{"formula": "an O vacancy with added N near the interface of amorphous HfO2 on amorphous SiO2", "case": "5.5 Å into the amorphous HfO2 from interface 1", "xc": "TASK", "remark": "one site in one model; the passivant doesn't stay bonded at the defect; the defect moves or rebonds away from this site; includes a wider rearrangement of the stack; an unsure charge correction; the same calculation in HSE06 missed its lab check", "+5/+4 trap level above the valence band edge of amorphous HfO2 [eV]": 1.19}